{"formula": "GaAl3SbAs3", "sg": "P3m1", "xc": "PBEsol", "bulk modulus [GPa]": 65}
{"formula": "Cs3KPb4O6", "sg": "R3", "xc": "PBEsol", "bulk modulus [GPa]": 19}
{"formula": "rhombohedral Bi3KMg4", "sg": "R-3m", "xc": "PET-MAD-S 1.6 (machine-learned potential)", "bulk modulus [GPa]": 28}
{"formula": "cubic CdSe", "sg": "Fm-3m", "experiment": "bulk modulus 74 GPa (6-coordinate, high-pressure phase)", "xc": "PBEsol", "bulk modulus [GPa]": 72}
{"formula": "tetragonal Cu3Hg2In3Te8", "sg": "P-4", "xc": "PBEsol", "bulk modulus [GPa]": 48}
{"formula": "rhombohedral Ga4Pt2Sc", "sg": "R-3m", "xc": "PBEsol", "bulk modulus [GPa]": 136}
{"formula": "cubic ClNaO6Ra2", "sg": "Fm-3m", "xc": "PBEsol", "bulk modulus [GPa]": 90}
{"formula": "RbGdIn2I6", "sg": "R3", "xc": "PBEsol", "bulk modulus [GPa]": 11}
{"formula": "LiGaSe2", "sg": "P3m1", "xc": "PET-OMat-S (machine-learned potential)", "bulk modulus [GPa]": 29}
{"formula": "orthorhombic AgV", "sg": "Pmma", "xc": "PBEsol", "bulk modulus [GPa]": 162}
{"formula": "orthorhombic AlTa", "sg": "Cmmm", "xc": "r²SCAN", "bulk modulus [GPa]": 168}
{"formula": "KMgSbCl6", "sg": "P312", "xc": "PBEsol", "bulk modulus [GPa]": 16}